the gas-phase dissociative electron attachment e⁻ + P(NEt2)2(OH) → P(NEt2)(OH)⁻ + NEt2
functional: r2SCAN-D4//ωB97X-D3(BJ)
remark: not checked against measurements
thermochemical onset at 0 K: 2.26 eV

amorphous Na2Si2O5, one He atom, at one cell's bottleneck, in a ring of 2 Na, 4 Si and 6 O atoms, centred 1.56 Å from the nearest atom of the undisturbed glass, closest contact He to Na 2.22 Å
functional: transition-state theory on r2SCAN+rVV10
remark: not checked against measurements; a learned potential made the glass; bonds of the glass change; uncertain by an order of magnitude or more; a real film may be far more permeable
decadic logarithm of the gas permeability coefficient in mol·m⁻¹·s⁻¹·Pa⁻¹ for that cell at infinite dilution and 25 °C: -25.0
decadic logarithm of the gas permeability coefficient in mol·m⁻¹·s⁻¹·Pa⁻¹ for that cell at infinite dilution and 200 °C: -20.7
decadic logarithm of the gas permeability coefficient in mol·m⁻¹·s⁻¹·Pa⁻¹ for that cell at infinite dilution and 400 °C: -18.5

CF2 on m-ZrO2(-111) bearing 2.3 singly coordinated OH, 2.3 bridging OH and 2.3 molecular H2O per nm², molecularly adsorbed at 0.75 per nm²
functional: r2SCAN+rVV10
remark: at best metastable, as a reacted form is lower in r2SCAN+rVV10; a bond of the surface opens
E_def(surface): 2.18 eV
adsorbate contribution to the deformation energy: 0.67 eV
ΔE_int of the deformed adsorbate and slab: -4.66 eV
Ec^nl contribution to E_ads: -0.19 eV
ZPE change on adsorption: 0.09 eV
top harmonic vibrational wavenumber of the adsorbate: 1168 cm⁻¹

a free-standing (010) film of 6 cation layers cut from antipolar orthorhombic (Pbca) HfO2, indexed on a 10.0 × 5.2 × 5.0 Å cell, with 2 HF taken up on each face per 50 Å² cell
functional: r2SCAN+rVV10
remark: not checked against measurements; sensitive to the arrangement of H; the k-mesh can miss a band edge
depth of the bulk conduction band minimum below the mean vacuum level of the two faces: 2.94 eV

bare Pt(111), F atom (bonded to Pt of the surface; F-surface Pt 2.03 Å) of reacted ClF3 (split into ClF (on Pt) and 2 × F (on Pt)), coverage 0.94 per nm²
functional: r2SCAN+rVV10
remark: other products may be lower
height above the topmost non-hydrogen atom of the adsorbate-free surface: 2.0 Å

Ru2Al3 (I4/mmm), C migration by the interstitial mechanism, in the fastest direction, along [001], under 1 bar each of CH4 and H2, as if the solution stayed dilute and no compound formed
functional: r2SCAN + harmonic transition-state theory
remark: not checked against measurements
base-10 logarithm of the permeability in atoms per meter per second at 100 °C: -34.6
base-10 logarithm of the permeability in atoms per meter per second at 400 °C: -6.7
base-10 logarithm of the permeability in atoms per meter per second at 800 °C: 6.6

wurtzite aluminum nitride (P6_3mc), Sc-H pair (Sc_Al–H_i), total magnetic moment 0 μB for q = +1 and 1 μB for q = 0, metastable configuration at q = 0
functional: HISS
remark: one charge is never the lowest (negative U); the carrier changes its orbital on the way; such barriers missed their lab check, and real ones can be far lower
activation barrier for capture of an electron at charge +1, Marcus model: 0.01 eV

Si(100)-(2×1), with one Cl on each dimer atom, surface Si atom (bonded to Cl and 2 Si, and to B of the adsorbate; 1.8 Å below the adsorbate-free surface's top heavy atom) beside reacted BH3 (inserted into a surface Si-Si bond), coverage 0.85 per nm²
functional: r2SCAN ΔSCF on r2SCAN+rVV10 geometries
remark: its lab check passed, but had no case like this; other products may be lower
BE(Si 2p3/2) relative to E_vac of the surface prior to adsorption (single-line experimental calibration): 106.75 eV
ΔBE(Si 2p3/2) vs. the substrate peak: 1.83 eV
initial-state component of the Si 2p3/2 binding energy shift with respect to the substrate line: 1.41 eV
core-hole screening contribution to the Si 2p3/2 BE shift relative to the substrate signal: 0.42 eV

the reaction Cu(C2H5)* → Cu* + C2H5* on Al/Cu-terminated θ-CuAl2(101)
functional: harmonic transition-state theory on optB88-vdW//rev-vdW-DF2
remark: the same calculation in rev-vdW-DF2 missed its lab check on barriers
log10 of the rate constant of the forward reaction in s⁻¹ at 200 °C: 12.7
log10 of the rate constant of the forward reaction in s⁻¹ at 300 °C: 12.6
log10 of the rate constant of the forward reaction in s⁻¹ at 400 °C: 12.6
log10 of the reverse rate constant in s⁻¹ at 300 °C, per site at unit coverages: 10.0

Ti(CH3O)3Cl + CH3OH → Ti(CH3O)4 + HCl (gas-phase protonolysis)
functional: r2SCAN-D4//ωB97X-D3(BJ)
remark: the same calculation in ωB97M-V missed its lab check on activation energies; the saddle lies below the separated products
ΔH‡(298 K) relative to separated reactants on the singlet surface: -3.9 kJ/mol

a-GaZnO (Ga:Zn = 5:1), Ga atom (bonded to 5 O; 3.98 Å from the defect) at interstitial H (charge -1; as a hydroxyl; nearest metals Zn at 2.3 Å, Ga at 2.3 Å, Ga at 2.4 Å, Ga at 2.7 Å and Ga at 3.0 Å)
functional: r2SCAN meta-GGA
remark: not checked against measurements; a learned potential made the glass; metals trap two of the electrons; includes a lasting rearrangement of the glass; without the cell's charged background, about 0.2 eV higher per unit of positive charge; with the core hole its sign may differ
initial-state contribution to the Ga 1s binding energy shift from the average over Ga atoms in the defect-free film: -0.24 eV
initial-state Ga 1s core-level binding energy shift relative to the same atom in the defect-free structure: -0.08 eV

cobalt (Co) (Fm-3m), Mn_Co-O_i pair, N = 108 sites, r = 3.98 Å, 1 common host neighbour, neighbours of O: 6 Co, moments aligned parallel
functional: r2SCAN meta-GGA
remark: not checked against measurements; r2SCAN overstates cobalt's moment
binding energy (positive for attraction): -0.011 eV

initially bare Cu(111), then modified (added N: 4.6 per nm²), recoil ejection of CuN from the surface, kick along the outward normal to the group CuN as a whole with ligands that it shared with its neighbours, which has 8 Cu-Cu, 1 Cu-N and 3 N-Cu bonds to the surface and whose Cu lies 0.27 Å below the highest atom, 0.66 nm² cell at 0 K
functional: r2SCAN meta-GGA
average net atomic charge (Bader) per Cu atom bonded to it before the recoil is applied: 0.19 e
average net atomic charge (Bader) per N atom bonded to it before the recoil is applied: -1.05 e

α-cristobalite SiO2(101) surface with 4.9 single silanol groups per nm², band of the Si-O stretch of OH bonded to Hf and Si (mixed with the bend of OH bonded to Si; motion of the slab's own bonds; 2 modes per cell) at the reacting site after the step O-HfCl3* + H2 → O-HfHCl2* + HCl (earlier: HfCl4 binds at O-H and loses Cl as HCl), cell area 1.6 nm²
functional: HSE06-D3(BJ)
remark: such values missed their lab check in r2SCAN+rVV10; the product may have lower forms; less sure, as it couples to atoms that were held
intensity-weighted centroid of the harmonic frequencies: 855 cm⁻¹

amorphous In-Ga-Zn oxide (In:Ga:Zn = 2:1:3), Zn atom (bonded to 6 O; 2.87 Å from the defect) at interstitial H (charge +1; as a hydroxyl; nearest metals Ga at 2.5 Å, In at 2.5 Å, Ga at 2.8 Å, Zn at 2.9 Å and In at 2.9 Å)
functional: LAK on r2SCAN geometries
remark: such values missed their lab check; a learned potential made the glass
⁶⁷Zn C_Q: -12.8 MHz

anatase (titania), N-N pair (NO–NO), spin-1/2 center with charge -1 and roughly C1 symmetry
functional: DD-PBE0 on HSE06 geometries
remark: this charge is never the stable one
total nitrogen spin population: 0.86 electrons
total oxygen spin population: 0.17 electrons
total titanium spin population: -0.03 electrons

bare tetragonal SrTiO3(001), SrO-ended, ordered monolayer of the thiol C6H6S (R-SH → RS* + H*, R = phenyl, H* on a surface anion), grafting density 4.95 molecules/nm², 3 per simulation cell
functional: BEEF-vdW on rev-vdW-DF2 geometries
remark: not checked against measurements; protons moved, so the layer isn't quite the equation's product
energy change per molecule on reaction of the gas with the uncoated surface (negative if energy is released): -1.11 eV

corundum (aluminium oxide), N-vacancy pair (NO–VO), total magnetic moment 1 μB for q = +2 and 0 μB for q = +1, metastable configuration at q = +2
functional: HSE06 hybrid DFT
remark: such energies were too low in their lab check
vertical emission energy for radiative electron capture at charge state +2: 4.88 eV
vertical defect-to-conduction-band transition energy, initial charge +1: 7.89 eV
vertical luminescence energy for valence-band hole capture, initial defect charge +1: 0.22 eV
vertical optical ionization energy, hole to the valence band, initial charge state +2: 3.23 eV

a-InZnO (In:Zn = 1:2), O atom (bonded to 1 In and 3 Zn; 3.25 Å from the defect) at an O vacancy with two H 4.3 Å away (charge 0; as two H on metals; the missing O was bonded to 4 In; the metals nearest to the vacant site are In at 2.2 Å, In at 2.7 Å, In at 2.7 Å, In at 2.9 Å and Zn at 3.0 Å)
functional: LAK on r2SCAN geometries
remark: such values missed their lab check; a learned potential made the glass; includes a lasting rearrangement of the glass
¹⁷O quadrupole coupling C_Q (eQV_zz/h): -2.51 MHz

bare GaAs(110) surface, O atom (in OH; bonded to H, and to Ga of the surface) of the adsorbed product of the step H2O → OH* + H* (H2O dissociates at a bond to H), adsorbed at an areal density of 0.74/nm²
functional: r2SCAN+rVV10
remark: the product may have lower forms
d_O-H: 0.96 Å
O–Ga(surf) bond length: 1.80 Å
height above the topmost non-hydrogen atom of the adsorbate-free surface: 1.3 Å

Bi_Ta in a-TaB2, sample mean, one value per site
functional: r2SCAN meta-GGA
remark: not checked against measurements; a learned potential made the glass; only 1 site gave a value; sites were chosen for an easy hop of the host's atom
vacancy-hop activation energy relative to Ta self-diffusion (migration barrier difference minus binding energy): -1.24 eV

initially clean InP(110) after adsorption of 0.7 O atoms per nm², 1.47 nm² surface cell
functional: rev-vdW-DF2//r2SCAN+rVV10
remark: r2SCAN+rVV10 missed its lab check on level shifts; this coverage is unstable against its neighbours, or a lower structure was missed
shift of the vacuum level from the unmodified surface, relative to the potential deep in the slab: 0.25 eV

isolated slab of 6 cation layers cleaved from bulk rutile GeO2 (P42/mnm) along the (101) plane, double-sided adsorption, 5 HF per side per (2×1) cell of 46 Å²
functional: r2SCAN+rVV10
remark: not checked against measurements; some molecules are loosely bound and turn easily; sensitive to the arrangement of H
average bond length d of OH with 2 cation neighbors on the lower-vacuum-level side: 1.88 Å
atoms-in-molecules (AIM) charge averaged over OH species bonded to 2 cations on the face with the lower-lying vacuum level: -0.61 e
mean Bader charge of H2O bound to no cations (at the face with the lower vacuum level): 0.08 e

a Si dangling bond (backed by three O) with added SH near the interface of SiO2 on Si0.5Ge0.5(001) strained to Si, 3.2 Å into the amorphous SiO2 from interface 2
functional: r2SCAN meta-GGA
remark: one site in one model; its depth differs with its charge; this method missed its lab check
S-H bond length, charge state 0: 1.346 Å
harmonic S-H stretch wavenumber, charge state 0: 2663 cm⁻¹
S-H stretch wavenumber with anharmonic correction, charge 0: 2572 cm⁻¹
harmonic vibrational frequency of the S-D stretch, charge 0: 1912 cm⁻¹
S-D local vibrational mode (LVM) frequency with anharmonic correction, charge state 0: 1865 cm⁻¹